LAK on r2SCAN geometries predicts that an In atom (with a share of the trapped electrons; neighbours O at 2.19, 2.30, 2.37 and 2.56 Å; nearest metal Zn at 2.87 Å; 2.26 Å from the defect) at an O vacancy holding one H (charge -1; as H on metal; the missing O was bonded to 2 In and 2 Zn; nearest metals Zn at 1.6 Å, Zn at 2.2 Å, In at 2.3 Å, In at 2.6 Å and Zn at 3.1 Å) in amorphous form of InGaZnO$_{4}$ (remark: such values missed their lab check, which had only other elements; a learned potential made the glass; it may ionize in a larger cell; metals trap two of the electrons, and in HSE06 such forms are almost never as stable as charge +1; includes a lasting rearrangement of the glass) has a ¹¹⁵In NQCC (C_Q) of -265 MHz and an asymmetry parameter η of the electric field gradient tensor of 0.35.